When a V_O filled by two H in amorphous In-Ga-O, In:Ga = 1:2 (n = 8 electron-trap sites, E_F = E_CBM) is calculated with HISS (remark: a learned potential made the glass; not checked against measurements), the share of sites whose stable charge is 0 is 62 % and the share of sites whose stable charge is +2 is 38 %.